DFT results

Compound  Symmetry  Case  Functional  Remark  Result
NbCo<sub>3</sub>  -  (0001) thin film, thickness t ≈ 14 Å  LDA  -  density of states within about 0.2 eV of the Fermi energy 1.184 states/eV per atom; spin polarization near the Fermi level -20.14 %; maximum site-projected spin moment 0.857 μB
RbUCuS3  Cmcm  Se substituting for S (5-fold site), 1 in 18  PBEsol  -  density of states within about 0.4 eV of the Fermi energy 0.959 states/eV per atom; spin polarization near the Fermi level 97.10 %; M<sub>tot</sub> per cell 12 μB; maximum site-projected spin moment 1.776 μB
Cu7Si  Fm-3m  Ge substituting for Si, 1 in 4  HSE06  -  ΔE<sub>sub</sub> 0.16 eV
In5PAsSb3  Imm2  (010) surface, 8.9 Å film  HSE06  -  calculated energy gap 1.14 eV
orthorhombic Au<sub>2</sub>Al  Cmc2<sub>1</sub>  -  r2SCAN+D3(BJ)  -  density of states within about 0.2 eV of the Fermi energy 0.261 states/eV per atom
Ac2Cd2AsPO2  Imma  -  SevenNet-0 (machine-learned potential)  -  compression modulus 75 GPa
cubic Ge<sub>7</sub>C  P-43m  point defect V<sub>C</sub><sup>0</sup>, 32-atom supercell  r2SCAN  -  mean outward displacement of first-shell atoms from the defect site -0.121 Å; maximum host-atom displacement 0.121 Å
rhombohedral KInH  R-3m  -  LDA  -  calculated electronic gap between occupied and empty levels 0.000 eV
haradaite (SrVSi<sub>2</sub>O<sub>7</sub>)  -  point defect N<sub>O</sub> (site 4 of 4), 1 out of 28  HSE06  -  calculated electronic gap between occupied and empty levels 3.178 eV; M<sub>tot</sub> per cell 3 μB; maximum site-projected spin moment 0.777 μB
GdPt2Ge2  P4/nmm  (100) surface, 4.3 Å film  r2SCAN  -  surface energy σ 1.10 J/m²
BiSb3Se6  P21/m  (100) surface, 11.4 Å film  MACE-MPA-0 (machine-learned potential)  -  surface energy σ 0.14 J/m²
tetragonal ordered CdSe<sub>0.8</sub>Te<sub>0.2</sub>  I-4  point defect Te<sub>i</sub><sup>0</sup>, 30 atoms per supercell, pure elements as reference  BEEF-vdW  doubtful: it includes the strain energy of another functional's geometry  formation energy E<sub>f</sub> 2.45 eV
tetragonal La<sub>2</sub>Au<sub>3</sub>AgAl<sub>4</sub>  P-4m2  -  HSE06  -  cell volume per atom 20.9 A^3/atom
monoclinic In<sub>2</sub>Ga<sub>3</sub>P<sub>3</sub>S<sub>3</sub>  Pm  -  HSE06  -  calculated width of the largest electronic gap close to E<sub>F</sub> 2.167 eV; calculated electronic gap between occupied and empty levels 2.167 eV
monoclinic Mg<sub>5</sub>Rh<sub>6</sub>Sn  C2/m  point defect C<sub>i</sub><sup>0</sup>, 36-atom supercell  HSE06  -  density of states within about 0.4 eV of the Fermi energy 0.257 states/eV per atom
rhombohedral LiAuH<sub>2</sub> (10-10)  R-3m  9.1 Å slab  LDA  -  calculated energy gap 0.27 eV